Simulation summary

Calculations on Hf4Fe3Rh (No. 123) with MACE-MPA-0 (machine-learned potential) yield a minimum optical phonon frequency ω_min at the Γ point (imaginary modes negative) of 48.52 cm^-1.
With AM05, we obtain for LuFeNO (P4/mmm) (spins parallel) a calculated band gap of 0.00 eV.
Calculations on Ag5Au3 (No. 38) with PET-OMat-S (machine-learned potential) yield a ΔH_f of -0.05 eV atom⁻¹.
Calculations on PbMg7S6Se2 (No. 156) with DFT (r2SCAN) yield a V/N of 24.8 Å³/atom.
With DFT (PBEsol), we obtain for Zr2TiCo2Si3 (No. 36) ((001) biaxial strain, ε = +1%) a V/N of 14.7 Å³/atom.
Calculations on Ir2B3 (No. 194) with DFT (PBEsol) yield a B_0 of 307 GPa.
With DFT (r2SCAN), we obtain for LaNiGa5 (No. 123) a V/N of 18.7 Å³/atom.
With DFT (PBEsol), we obtain for ScTi2VO6 (No. 146) (remark: doubtful) a V/N of 10.5 Å³/atom.